{"formula": "β-Si3N4", "case": "Mg-Ti pair (Mg_{Si}–Ti_{Si}), charge -2, C1 symmetry, atom: the defect's Mg, with 4 N as neighbours", "xc": "DFT-r2SCAN", "highest single-atom vibrational wavenumber with all other atoms frozen [cm^-1]": 485, "Einstein wavenumber along the intermediate principal axis (all other atoms fixed) [cm^-1]": 446, "single-atom vibrational frequency in the softest direction with all other atoms frozen [cm^-1]": 419}
{"formula": "4H-SiC", "case": "F-P pair (F_{C}–P_{Si}), 4H polytype, charge 0, C1 symmetry, atom: the defect's F, with 2 Si as neighbours", "xc": "DFT-r2SCAN", "highest single-atom vibrational wavenumber with all other atoms frozen [cm^-1]": 659, "Einstein wavenumber along the intermediate principal axis (all other atoms fixed) [cm^-1]": 249, "single-atom vibrational frequency in the softest direction with all other atoms frozen [cm^-1]": 205}
{"formula": "c-Si", "case": "Pd-H pair (Pd_{Si}–H_{i}), charge +1, Cs symmetry, atom: the defect's H, with 1 Si and 1 Pd as neighbours", "xc": "DFT-r2SCAN", "highest single-atom vibrational wavenumber with all other atoms frozen [cm^-1]": 1544, "Einstein wavenumber along the intermediate principal axis (all other atoms fixed) [cm^-1]": 1324, "single-atom vibrational frequency in the softest direction with all other atoms frozen [cm^-1]": 369}
{"formula": "baddeleyite-type HfO2", "case": "C-Ta pair (C_{O}–Ta_{Hf}), charge -2, at a 4-fold site of O, C1 symmetry, atom: the defect's C, with 1 Ta, 3 Hf and 2 O as neighbours", "xc": "DFT-r2SCAN", "highest single-atom vibrational wavenumber with all other atoms frozen [cm^-1]": 792, "Einstein wavenumber along the intermediate principal axis (all other atoms fixed) [cm^-1]": 647, "single-atom vibrational frequency in the softest direction with all other atoms frozen [cm^-1]": 575}